First-principles data

At the r²SCAN+rVV10 level, ScAl2Se4 in P-3m1, trigonal shows a formation energy from the elements of -1.22 eV atom⁻¹.
At the DFT-r2SCAN level, V5B12 in R-3m, rhombohedral shows a formation energy from the elements of -0.69 eV atom⁻¹.
According to DFT-r2SCAN, LiLa2CuO2Te2 in P-4m2, tetragonal has a formation energy from the elements of -2.30 eV atom⁻¹.
According to DFT-r2SCAN, NaY2S3 in P63/mmc, hexagonal has a formation energy from the elements of -2.12 eV atom⁻¹.
At the DFT-r2SCAN level, Bi3MnGe2O11 in Pnnn, orthorhombic shows a formation energy from the elements of -1.58 eV atom⁻¹.
At the r²SCAN+rVV10 level, LiLu2Te4 in R-3m, rhombohedral shows a formation energy from the elements of -1.29 eV atom⁻¹.
According to DFT-r2SCAN, KSr2Ni2Ir4Ge2Si2As2 in I4/mmm has a formation energy from the elements of -0.67 eV atom⁻¹.
According to r²SCAN+D4, Sc6AsTe7I7 in R32 has a formation energy from the elements of -1.25 eV atom⁻¹.
According to DFT-HSE06, BaThP2 in R-3m, rhombohedral has a formation energy from the elements of -1.54 eV atom⁻¹.
According to r²SCAN+rVV10, BaCu2TiS4 in P3121, trigonal has a formation energy from the elements of -1.32 eV atom⁻¹.
At the r²SCAN+rVV10 level, NiTiF8 in Pnma shows a formation energy from the elements of -2.63 eV atom⁻¹.
According to HSE06+D3, In7Te10 in R32, rhombohedral has a formation energy from the elements of -0.36 eV atom⁻¹.